First-principles data

| Compound | Symmetry | Case | Functional | Remark | Result |
|---|---|---|---|---|---|
| tetragonal AlGa2BAs4 | P-42m, no. 111 | neutral As monovacancy (V_As), 64-atom host supercell, chemical potentials taken from the elemental phases | r²SCAN | doubtful | E_form 2.97 eV |
| ZrTiPd | I4mm | - | MACE-MPA-0 (machine-learned potential) | without LO-TO splitting | highest Γ-point phonon frequency 249 cm-1 |
| orthorhombic AlZn2Pt5 | Pbam, no. 55 | - | HSE06 | - | near-Fermi-level density of states (DOS, window half-width ≈ 0.4 eV) 0.276 states/eV per atom |
| tetragonal ReFeSr2O6 | - | (100) surface plane, 11.0 Å thick | r²SCAN | doubtful | largest single-site spin moment (m_max) 3.665 Bohr magnetons |